Calculated properties

Q: What does DFT (r2SCAN) give for hexagonal RaAu (space group P6₃/mmc)?
A: The volume is 40.0 Å³ per atom.

Q: What does DFT (PBE) give for Ba2CuN2 (space group I4/mmm)?
A: The volume is 21.8 Å³ per atom.

Task: estimate the DFT (r2SCAN) result for rhombohedral HgHfF₆ (space group R3̄).
Answer: volume 16.2 Å³ per atom

Q: What does DFT (r2SCAN) give for In2SeS (space group R-3m)?
A: The volume is 23.8 Å³ per atom.